Within PBEsol0+SOC, ordered Si0.5Ge0.1Sn0.4 in #119 (at a pressure of 8 GPa) is found to have an atomic volume of 23.1 Å³ per atom.